{"formula": "hexagonal RhTi2C", "sg": "No. 194", "xc": "GGA-PBEsol", "bulk modulus B0 [GPa]": 212}
{"formula": "cubic RuNb3", "sg": "No. 225", "case": "at p = 5 GPa", "xc": "HSE", "lowest zone-centre optic mode frequency (negative when imaginary) [cm⁻¹]": 207.5}
{"formula": "Ba3CaTe4", "sg": "P4/mmm", "xc": "r²SCAN+D3(BJ)", "CBM effective mass [m₀]": 0.39}
{"formula": "MoP", "sg": "Cmcm", "xc": "HISS", "lowest zone-centre optic mode frequency (negative when imaginary) [cm⁻¹]": -83.73}
{"formula": "GaAl2As2Bi", "sg": "I-4m2", "case": "on the lattice of GaAl2As2Sb", "xc": "r²SCAN", "calculated min. direct gap [eV]": 0.886}
{"formula": "rhombohedral TiVCN", "sg": "No. 160", "case": "at p = 7.5 GPa", "xc": "AM05", "calculated bandgap energy [eV]": 0.00}
{"formula": "hexagonal Al3PdSr3Ge2", "sg": "No. 189", "xc": "GGA-PBEsol", "lowest zone-centre optic mode frequency (negative when imaginary) [cm⁻¹]": 84.74, "phonon resistivity ρph perpendicular to c at T = 300 K [uOhm cm]": 44.72, "phonon resistivity ρph parallel to c at T = 300 K [uOhm cm]": 132.8, "electron-phonon coupling constant λ": 0.395, "electron mean free path λ (300 K) [nm]": 6.057}
{"formula": "AlIn3P3Sb", "sg": "Pm", "case": "-1.2% uniaxial strain along [100]", "xc": "GGA-PBEsol", "cell volume per atom [Å³ per atom]": 25.9}
{"formula": "monoclinic ZnSn2PbSe4", "sg": "No. 8", "xc": "MACE-MPA-0 (machine-learned potential)", "heat of formation [eV per atom]": -0.49}
{"formula": "monoclinic WK2O2F4", "sg": "No. 12", "xc": "r²SCAN", "cell volume per atom [Å³ per atom]": 15.1}
{"formula": "La2LiZnSi2", "sg": "P-6m2", "xc": "GGA-PBEsol", "remark": "doubtful: two programs disagree under PBEsol", "ρλ along the c-axis [10⁻¹⁶ Ω m²]": 21.73}
{"formula": "hexagonal LuLaO3", "sg": "No. 187", "xc": "GGA-PBEsol", "heat of formation [eV per atom]": -3.32}